Simulation summary

LDA gives a sheet of Ga$_{3}$In$_{3}$Se$_{4}$Te$_{2}$ (remark: doubtful) an electron affinity of 4.55 eV.

r2SCAN predicts that a sheet of SnGeSb$_{4}$Se$_{8}$ (remark: doubtful) has an electron affinity of 5.40 eV.